Ag₂CuIn in Pmm2; PBEsol; bulk elastic modulus: 112 GPa